Formula & Space group & Case & observed & Method & Result \\
\hline
palladium monotelluride (PdTe) & R3m & - & PdTe (kotulskite, nickeline type, P63/mmc): density = 9.18 g/cm³ & DFT (r2SCAN) & lattice parameter along the a axis 11.19 Å; lattice parameter c 3.770 Å; ρ 8.548 g/cm³; mean nearest-neighbour distance 2.689 Å \\
SrSn4Se5 & Immm & -2% uniaxial strain along [010] & - & DFT (r2SCAN) & lattice parameter along the a axis 4.311 Å; cell parameter along the b axis 5.956 Å; lattice parameter c 21.59 Å; ρ 5.736 g/cm³; mean nearest-neighbour distance 2.978 Å; shortest bond length from Sr to its first coordination sphere 2.978 Å \\
AlIn2ScN4 & Amm2 & - & - & DFT (r2SCAN) & lattice parameter along the a axis 3.399 Å; cell parameter along the b axis 6.882 Å; lattice parameter c 9.522 Å; ρ 5.332 g/cm³; mean nearest-neighbour distance 2.008 Å; shortest bond length from Sc to its first coordination sphere 2.051 Å \\
wurtzite beryllium sulfide & - & - & BeS (cubic, F-43m): density = 2.36 g/cm³ (298 K) & DFT (r2SCAN) & lattice parameter along the a axis 3.437 Å; lattice parameter c 5.666 Å; ρ 2.353 g/cm³; mean nearest-neighbour distance 2.109 Å; shortest bond length from S to its first coordination sphere 2.109 Å; maximum distance from S to its first-shell neighbors 2.119 Å \\
Ge2TeS2 & Cc & - & - & DFT (PBEsol) & lattice parameter along the a axis 9.060 Å; cell parameter along the b axis 14.39 Å; lattice parameter c 6.710 Å; ρ 3.384 g/cm³; mean nearest-neighbour distance 2.338 Å; cell angle beta (conventional cell) 130.9 deg \\
SnSiGe2 & P-4m2 & - & - & DFT (r2SCAN) & lattice parameter along the a axis 4.111 Å; lattice parameter c 5.856 Å; ρ 4.900 g/cm³; mean nearest-neighbour distance 2.485 Å; shortest bond length from Ge to its first coordination sphere 2.444 Å; maximum distance from Ge to its first-shell neighbors 2.609 Å \\
CaGeSe2 & Pm & - & - & DFT (PBEsol) & lattice parameter along the a axis 4.128 Å; cell parameter along the b axis 4.034 Å; lattice parameter c 5.798 Å; ρ 4.655 g/cm³; mean nearest-neighbour distance 2.701 Å; cell angle beta (conventional cell) 90.71 deg \\
In2O3 & R-3 & - & In2O3 (cubic, Ia-3): density = 7.18 g/cm³ (298 K) & DFT (r2SCAN) & lattice parameter along the a axis 5.551 Å; lattice parameter c 15.13 Å; ρ 6.851 g/cm³; mean nearest-neighbour distance 2.121 Å \\
Ca2RbCsP2 & P4mm & - & - & DFT (r2SCAN) & lattice parameter along the a axis 5.073 Å; lattice parameter c 7.944 Å; ρ 2.928 g/cm³; mean nearest-neighbour distance 3.119 Å \\
TiPdAu & I4mm & -1.5% biaxial strain in the (110) plane & - & DFT (r2SCAN) & lattice parameter along the a axis 3.346 Å; lattice parameter c 8.384 Å; ρ 12.43 g/cm³; mean nearest-neighbour distance 2.690 Å; shortest bond length from Ti to its first coordination sphere 2.678 Å; maximum distance from Ti to its first-shell neighbors 2.883 Å \\
AuCaAs & P6_3mc & - & - & DFT (PBEsol) & lattice parameter along the a axis 4.390 Å; lattice parameter c 7.779 Å; ρ 7.981 g/cm³; mean nearest-neighbour distance 2.734 Å \\
Gd2B & R-3m & - & - & DFT (PBEsol) & lattice parameter along the a axis 3.797 Å; lattice parameter c 17.77 Å; ρ 7.306 g/cm³; mean nearest-neighbour distance 2.586 Å \\
Pb3PtSr & I4mm & pressure: 5 GPa & - & DFT (r2SCAN) & lattice parameter along the a axis 4.845 Å; lattice parameter c 11.59 Å; ρ 11.04 g/cm³; mean nearest-neighbour distance 2.847 Å; avg. 1NN shell distance (Pb site) 2.949 Å \\
Mg2SrBaGe2 & P4mm & - & - & DFT (r2SCAN) & lattice parameter along the a axis 4.618 Å; lattice parameter c 7.757 Å; ρ 4.205 g/cm³; mean nearest-neighbour distance 3.021 Å; Ge–neighbour distance averaged over the 4 closest atoms 2.831 Å \\
CdMgTe2 & P-4m2 & - & - & DFT (r2SCAN) & lattice parameter along the a axis 4.612 Å; lattice parameter c 6.482 Å; ρ 4.721 g/cm³; mean nearest-neighbour distance 2.807 Å; shortest bond length from Cd to its first coordination sphere 2.842 Å; maximum distance from Cd to its first-shell neighbors 2.842 Å \\
InTlNa2Br4 & P2/m & - & - & hybrid DFT (HSE06) & lattice parameter along the a axis 7.691 Å; cell parameter along the b axis 4.440 Å; lattice parameter c 7.987 Å; ρ 4.402 g/cm³; mean nearest-neighbour distance 3.116 Å; cell angle beta (conventional cell) 108.7 deg \\